Computed values

With HSE, we obtain for Sc on Al's site next to Ti on Al's site in wurtzite AlN (P63mc) (charge -1, spin 1, about Cs symmetry, nucleus: N with 2 Al at 1.81 Å, 1 Ti at 2.03 Å and 1 Sc at 2.05 Å, 2.03 Å from the atom with the most spin) a local p-channel spin population (PAW-sphere projection) of -0.010 electrons. Calculations on a C atom (bonded to 3 H and O) of intact adsorbed SiMe3(OMe) on bare cubic TaN(100), distorted (coverage 0.65 per nm²) with r²SCAN ΔSCF on r²SCAN+rVV10 geometries (remark: its lab check passed, but had no case like this; the thin slab distorts; the surface is metastable, as it has a lower form; the slab is probably too thin, so it may be 0.4 eV off; at best metastable, as a reacted form is lower) yield a binding energy of the C 1s photoemission line (zero at the Fermi level, calibrated using one measured line) of 287.65 eV. With harmonic transition-state theory on optB88-vdW//rev-vdW-DF2, we obtain for the reaction SiH3Br* → SiH3* + Br* on Si/Ti-terminated C54-TiSi2(131) (axes a < b < c) (remark: the same calculation in rev-vdW-DF2 missed its lab check on barriers; the saddle has no imaginary mode on a rigid slab; it probably has a faster way to split; the saddle is mainly another motion than the bond's breaking) a log10 kf(200 °C) in s⁻¹ of 8.2, a log10 kf(300 °C) in s⁻¹ of 9.0, a log10 kf(400 °C) in s⁻¹ of 9.5, a log₁₀(k_−1/s⁻¹), reverse step, per site with θ = 1 for each reacting adsorbate, T = 300 °C of -0.7 and a log10 of the reactive sticking coefficient at 300 °C of 0.0. With GGA-PBEsol, we obtain for W substituting for Si at the coincidence interface of Si-terminated CoSi2(111) with N-terminated WC-type TaN(0001) (one solute atom per 0.86 nm², matched at 7:12 surface cells, rotated by 10.9°, TaN strained by -2.2% and -2.2%) (remark: the same calculation in r2SCAN missed its lab check; an idealized interface, with no sites tried inside the TaN; a lower structure may exist; the clean interface may be only metastable; the conductor would break within itself first; the fracture surfaces are metastable) a Rice-Wang embrittlement energy per solute atom, signed negative for embrittlers and positive for cohesion enhancers, solute ending up on the TaN fracture surface of 0.72 eV. With r²SCAN, we obtain for an O atom (neighbours In at 2.15 Å (which has 5 O), In at 2.16 Å (6 O), In at 2.25 Å (4 O), In at 2.34 Å (5 O); 2.33 Å from the defect) at an O vacancy (charge 0; the missing O was bonded to 4 In; nearest metals In at 1.7 Å, In at 2.2 Å, In at 2.3 Å, In at 2.6 Å and In at 3.8 Å) in amorphous In2O3 (remark: not checked against measurements; a learned potential made the glass; it may ionize in a larger cell; includes a lasting rearrangement of the glass; with the core hole its sign may differ) an initial-state contribution to the O 1s binding energy shift from the average over O atoms in the defect-free film of 0.57 eV and a defect-induced initial-state shift in the O 1s binding energy of the same atom of 0.40 eV. With PBE0-D3(BJ)//ωB97X-D3(BJ), we obtain for the gas-phase ion-pair formation e⁻ + TeCl(OtBu) → TeCl⁻ + OtBu⁺ (rearranged) + e⁻ (remark: not checked against measurements) a thermochemical onset at 0 K of 5.86 eV. Calculations on Si on Ga's site with added H near the interface of pseudomorphic Al0.25Ga0.75N on GaN(0001) (in the GaN, 3.6 Å away from interface 1 with Al0.25Ga0.75N, gallium face (0001)) with r²SCAN (remark: one site in one model; a metastable level in HSE06; the passivant doesn't stay bonded at the defect; the same calculation in HSE06 missed its lab check) yield an ε(+1/0) − E_VBM, GaN of 0.79 eV. With r²SCAN+rVV10 on rescaled r²SCAN geometries, we obtain for interstitial O in TaSi2 (P6222) (under 1 bar of O2, if no compound forms) (remark: not checked against measurements) a base-10 logarithm of the solid solubility of oxygen at 100 °C in atoms per matrix atom of -2.6, a base-10 logarithm of the solid solubility of oxygen at 400 °C in atoms per matrix atom of -3.5 and a base-10 logarithm of the solid solubility of oxygen at 800 °C in atoms per matrix atom of -3.9. Calculations on the gas-phase dissociation AsH(OiPr)2 → AsH(OiPr) + OiPr with ωB97M-V//ωB97X-D3(BJ) (remark: not checked against measurements) yield a BDE(0 K) of 3.14 eV. Calculations on an H atom (of a hydroxyl; nearest O at 1.009 and 1.60 Å; its O has Ga at 1.86 Å (which has 4 O), Ga at 1.95 Å (5 O)) at an O vacancy holding two H (charge +2; as one H on metal and a hydroxyl; the missing O was bonded to 3 Ga; nearest metals Ga at 1.7 Å, Ga at 2.1 Å, Ga at 2.9 Å, Ga at 3.3 Å and Ga at 3.4 Å) in non-crystalline Ga2O3 with LAK on r²SCAN geometries (remark: such values missed their lab check, which had only other elements; a learned potential made the glass) yield a C_Q (e²qQ/h) of ²H of 0.170 MHz and an electric field gradient asymmetry parameter of 0.07. Calculations on the (Zn_Al + Si_Al) complex in alpha-Al2O3 (charge -1, spin 1/2, about C1 symmetry, nucleus: Al with 6 O at 1.84 to 1.97 Å, 3.37 Å from the atom with the most spin) with DD-PBE0 on HSE06 geometries (remark: this charge is never the stable one; the isotropic part lacks core polarization) yield an a_iso(²⁷Al) of 16.3 MHz and a b(²⁷Al) = (A∥ − A_iso)/2 of 1.08 MHz. Calculations on Sc–O bond cleavage in ScF2(H2O)-OSc(OH)2(H2O) (a cluster model of Sc2O3) by F⁻ in aqueous solution (3 additional explicit water molecules, 1 M etchant, pathway in which the metal first binds the incoming group) with r²SCAN-D4/SMD//B3LYP-D4 (remark: this method missed its lab check; includes the metal's uptake of water; the metal may hold too few waters; forms with a further bridge, which can be much lower, were left out) yield a Gibbs free energy of the reactant complex relative to the separated reactants at 25 °C of -74.1 kJ/mol, a free energy of intermediate 1 (bond not yet cleaved, new ligand other than water bound to the metal) at 25 °C with respect to the separated reactants of -99.1 kJ/mol, a ΔG(TS2, 2 H transfers) vs. separated reactants at 25 °C of -67.5 kJ/mol, a ΔG of the second intermediate vs. separated reactants (bond intact, new ligand other than H2O on the metal, 25 °C) of -68.3 kJ/mol and a Gibbs energy ΔG of the Sc–O bond-breaking transition state TS3 at 25 °C referenced to infinitely separated reactants of -54.9 kJ/mol.